According to GFN1-xTB (tight binding), InGa3N3Sb [P3m1, trigonal] has a cell volume per atom of 16 Å³/atom.
According to MACE-MPA-0 (machine-learned potential), Ba3SrZr2O8 [Amm2] has a cell volume per atom of 17 Å³/atom.
According to rev-vdW-DF2, SnGe3I8 [P-6m2] has a cell volume per atom of 40 Å³/atom.
According to MACE-MPA-0 (machine-learned potential), MnCoNi [P3m1, trigonal] has a cell volume per atom of 11 Å³/atom.